When an O atom (bonded to 3 In at 2.04 to 2.09 Å) in amorphous In2O3 (defect-free, quenched sample 1) is calculated with HSE06 on r²SCAN geometries (remark: such values missed their lab check; a learned potential made the glass), the ¹⁷O quadrupolar coupling constant C_Q is 3.99 MHz. We ran DFT (r2SCAN) on a Zn atom (bonded to 4 O; to 5 O without the defect; 2.38 Å from the defect) at an O vacancy holding two H (charge +2; as one H on metal and a hydroxyl; the missing O was bonded to 1 Ga and 3 Zn; nearest metals Ga at 1.7 Å, Zn at 2.0 Å, Zn at 2.1 Å, Zn at 2.4 Å and Ga at 3.3 Å) in amorphous In-Ga-Zn-O (In:Ga:Zn = 1:3:6) (remark: such values missed their lab check; a learned potential made the glass; includes a lasting rearrangement of the glass) and found that its nuclear quadrupole coupling constant C_Q of ⁶⁷Zn is -14.9 MHz and its quadrupole asymmetry parameter η is 0.27. We ran r²SCAN+rVV10 on the reaction Si-Si + H2 → Si-H + H-Si of one molecule with one Si-Si bond in a-SiC:H with 42 at.% H (modeled as Si40C44H60) (at one 2.41 Å bond picked as typical, with the attacked Si bonded to 3 C and 1 Si, and the leaving Si to 3 C and 1 Si at angles of 100°, 104° and 118° to the bond) (remark: barely checked against measurements; the glass is a bond-switching model; other bonds change too; probably about 0.2 eV too low, to judge by coupled cluster on molecules; the highest of 4 saddles; the molecule is no longer intact at the start; the search may have missed a lower form) and found that its energy barrier relative to the most stable pre-reaction complex at the bond is 2.16 eV. When an Y-on-Al substitution in monoclinic InAl7N8 (Cm, no. 8) (an ordered alloy, on the 2a site with 4 N neighbours at a mean 1.91 Å) is calculated with DD-RSH-CAM, the minimum Y–N interatomic distance in charge state +1 is 2.17 Å, the yttrium displacement from the lattice site in the +1 charge state is 0.09 Å, the minimum Y–N interatomic distance in charge state 0 is 2.16 Å and the yttrium displacement from the lattice site in the 0 charge state is 0.04 Å. When an O vacancy (charge 0; 5.2 Å into the amorphous Al2O3 from the interface; nearest its centre are Al at 1.5 Å, Al at 1.8 Å and Al at 2.2 Å) in a stack of amorphous ZrO2 on an amorphous Al2O3 substrate is calculated with PBEsol on HSE06 geometries (remark: atoms' shifts narrowly missed their lab check; one small model of the interface), the initial-state O 1s BE shift due to the defect for the atom with the higher of 2 distinct values 3.4 Å from its center is 0.90 eV, the initial-state Al 2p BE with the defect minus that without it, for one atom 3.4 Å from the defect center is -0.04 eV, the initial-state Al 2p BE with the defect minus that without it, for one atom 3.5 Å from the defect center is -0.16 eV and the initial-state Al 2p BE with the defect minus that without it, for one atom 3.6 Å from the defect center is 0.32 eV. We ran LAK on r²SCAN geometries on an O atom (bonded to 2 Ga and 1 Zn; 3.84 Å from the defect) at interstitial H (charge +1; as a hydroxyl; nearest metals Zn at 2.4 Å, Ga at 2.5 Å, Ga at 2.6 Å, In at 2.8 Å and In at 3.0 Å) in amorphous InGaZnO4 of low density (4.75 g/cm³) (remark: such values missed their lab check; a learned potential made the glass; includes a lasting rearrangement of the glass) and found that its ¹⁷O quadrupolar coupling constant C_Q is 4.43 MHz. We ran PBEsol + Landauer transport on O at the Σ5 symmetric tilt GB in bcc Mo with boundary plane (310) and tilt axis [001] (interstitial, 6.37 solute atoms per nm²) (remark: the same calculation in r2SCAN missed its lab check on pure metals' clean boundaries) and found that its impurity-induced excess boundary resistance (resistance × area) is 0.302 fΩ m², its area-normalized resistance is 0.939 fΩ m², its average reflection probability R is 54.3 % and its area-normalized Landauer conductance is 0.5783 ×10¹⁵ S/m². When a surface O atom (bonded to 2 H and Hf; donating 2 H bonds to O; 0.1 Å above the adsorbate-free surface's top heavy atom) beside reacted acetylacetone (enol) (split into C5H7O2 (on Hf) and H (on O)) on OH-terminated m-HfO2(-111) (terminal OH: 2.3 nm⁻², bridging OH: 2.3 nm⁻²) (coverage 0.76 per nm²) is calculated with HSE06 ΔSCF on r²SCAN+rVV10 geometries (remark: its lab check passed, but had no case like this; other products may be lower), the O 1s core ionization energy (relative to the vacuum level of the surface with no adsorbate, calibrated using one experimental peak) is 538.28 eV and the XPS chemical shift of O 1s from the substrate component is 3.09 eV. We ran r²SCAN molecular dynamics on one impact of a neutral 6.8 eV Xe atom on bare Pt(111) (incident at 30° from the normal, on a line that passes 1.73 Å from Pt at the top and 1.21 Å from Pt at the top, slab at 0 K, depths below the host's highest atom, negative above it) (remark: one trajectory, not a mean) and found that its net potential-energy increase ΔE_p after 1.3 fs is -0.06 eV, its net potential-energy increase ΔE_p after 24 fs is -0.11 eV, its net potential-energy increase ΔE_p after 44.4 fs is -0.09 eV, its net potential-energy increase ΔE_p after 65 fs is 0.25 eV, its net potential-energy increase ΔE_p after 86.6 fs is 1.48 eV and its net potential-energy increase ΔE_p after 113.4 fs is 3.89 eV. We ran ωB97M-V//ωB97X-D3(BJ) on gaseous Rh(dmae) (name: (2-dimethylaminoethoxo)rhodium) (remark: a ground state's spin is unsure; spin-contaminated) and found that its ΔE for cation relaxation from the neutral equilibrium structure is -0.26 eV. We ran HSE06 on r²SCAN geometries on an O atom (bonded to 1 In and 3 Zn at 1.96 to 2.07 Å) in amorphous In-Ga-Zn-O (In:Ga:Zn = 3:1:2) (defect-free, quenched sample 5) (remark: such values missed their lab check; a learned potential made the glass) and found that its ¹⁷O quadrupolar coupling constant C_Q is -3.35 MHz. We ran LAK on r²SCAN geometries on a Ga atom (bonded to 4 O; 3.76 Å from the defect) (the higher in coupling of 2 such) at interstitial H (charge -1; as H on metal; nearest metals In at 1.9 Å, In at 2.0 Å, In at 3.2 Å, In at 3.4 Å and In at 3.5 Å) in amorphous ternary oxide containing indium and gallium in a mole ratio of 3 to 1 (remark: such values missed their lab check; a learned potential made the glass; usually not the lowest form at this charge) and found that its ⁷¹Ga C_Q is 15.3 MHz. We ran r²SCAN+rVV10//rev-vdW-DF2 on CH3C(CH3)NH* → CH3C(CH3)N* + H* on the Si-terminated TaSi2(10-12) surface (remark: not checked against measurements) and found that its reaction energy at infinite separation of the adsorbed species is -0.40 eV. When atomic boron adsorbed as a layer on Ir(111) (1.03 nm² cell) is calculated with r²SCAN+rVV10//rev-vdW-DF2, the average formation energy per adsorbed species at 1.0 per square nanometre, relative to BH3 and H2 in the gas phase is -1.64 eV, the average formation energy per adsorbed species at 3.9 per square nanometre, relative to BH3 and H2 in the gas phase is -1.50 eV, the average formation energy per adsorbed species at 7.8 per square nanometre, relative to BH3 and H2 in the gas phase is -1.39 eV, the average formation energy per adsorbed species at 9.7 per square nanometre, relative to BH3 and H2 in the gas phase is -1.36 eV, the average formation energy per adsorbed species at 11.6 per square nanometre, relative to BH3 and H2 in the gas phase is -1.32 eV and the average formation energy per adsorbed species at 23.3 per square nanometre, relative to BH3 and H2 in the gas phase is -1.19 eV. When the gas-phase dissociative ionization e⁻ + BMe3(NH3) → BMe3 + NH3⁺ + 2 e⁻ is calculated with B2GP-PLYP-D3(BJ)//ωB97X-D3(BJ) (remark: not checked against measurements), the thermodynamic threshold energy at 0 K is 10.55 eV. We ran hybrid DFT (HSE06) on a Pt-on-Al substitution in monoclinic GaAl7N8 (Cm, no. 8) (an ordered alloy, on the 2a site with 4 N neighbours at a mean 1.90 Å) and found that its zero-phonon line energy E_ZPL for capture of a hole by the defect with charge -1 is 2.76 eV, its d_FC (hole capture, initial charge state -1) is 0.74 eV, its mean phonon energy of the q → q + 1 hole-capture transition with q = -1 is 62 meV, its lower bound on the Huang–Rhys factor S for hole capture in charge state -1 is 12.0, its classical barrier for nonradiative hole capture in charge state -1 is 1.36 eV and its peak photon energy emitted if hole capture by the -1 charge state is radiative is 2.01 eV.